Simulation summary

compound  space group  case  theory  frequency at 50% cumulative lattice thermal conductivity for 100 nm grains [1/cm]  frequency at 90% cumulative lattice thermal conductivity for 100 nm grains [1/cm]
Y2CuAuO4  P-6m2  at 600 K  r2SCAN  74  227
CuGeS3  P21/m  at 300 K  r²SCAN+rVV10  77  145
Ag2ScAlTe4  I-4  at 300 K  r²SCAN+rVV10  30  83
K2LaCl5  Pnma, no. 62  evaluated at temperature T = 300 K  r²SCAN+rVV10  35  110
Zn3BeS4  I-42m, no. 121  evaluated at temperature T = 300 K  r2SCAN  74  129
Y2Ag2Te3Se  Cm  at 300 K  r²SCAN+rVV10  32  150
Hg2As3Br  C2/c, no. 15  evaluated at temperature T = 600 K  r²SCAN+rVV10  32  183
calcium-ferrite-type CaGa2O4  Pnma, no. 62  evaluated at temperature T = 600 K  r2SCAN  110  276
Mn3PtO8  R-3m, no. 166  evaluated at temperature T = 600 K  r²SCAN+U+rVV10  112  311
NaMnCrF6  P321  at 300 K  r²SCAN+U  48  154
Ba5Ru2O9Cl2  P63/mmc, no. 194  evaluated at temperature T = 300 K  r2SCAN  45  397
double perovskite Ba2ErRuO6  -  evaluated at temperature T = 600 K  r2SCAN  112  228